First-principles data

1. monoclinic ScSeS (C2/m, #12), at a temperature of 300 K: r²SCAN lattice thermal conductivity κL of an individual 100 nm crystallite along the a axis 1.3 W/m·K, lattice thermal conductivity along the b axis within a single 100 nm grain 6.0 W/m·K, intragranular κ_lat along the c axis (grain size 100 nm) 6.9 W/m·K
2. orthorhombic lanthanum cobalt oxide La3CoO6 (Cmc21, #36), at a temperature of 300 K: r2SCAN+U lattice thermal conductivity κL of an individual 100 nm crystallite along the a axis 1.8 W/m·K, lattice thermal conductivity along the b axis within a single 100 nm grain 1.6 W/m·K, intragranular κ_lat along the c axis (grain size 100 nm) 2.5 W/m·K
3. hexagonal cesium vanadium bromide Cs3V2Br9 (P63/mmc, #194), at a temperature of 300 K: r2SCAN+U+rVV10 lattice thermal conductivity κL of an individual 100 nm crystallite along the a axis 0.37 W/m·K, lattice thermal conductivity along the b axis within a single 100 nm grain 0.37 W/m·K, intragranular κ_lat along the c axis (grain size 100 nm) 0.39 W/m·K
4. Cu2HgGeTe2Se2 (C2), at 300 K: r2SCAN+rVV10 lattice thermal conductivity κL of an individual 100 nm crystallite along the a axis 1.0 W/m·K, lattice thermal conductivity along the b axis within a single 100 nm grain 1.2 W/m·K, intragranular κ_lat along the c axis (grain size 100 nm) 1.2 W/m·K